DFT results

Pd2NiIn3 (space group P4/mmm) / DFT-r2SCAN / calculated E_gap: 0.00 eV
Mg2FeRh4Ge (space group P4/mmm, no. 123), neutral vacant Mg site (VMg) (site 2 of 2), 32-atom supercell, referenced to the pure elements / DFT-PBEsol / energy of formation: 2.61 eV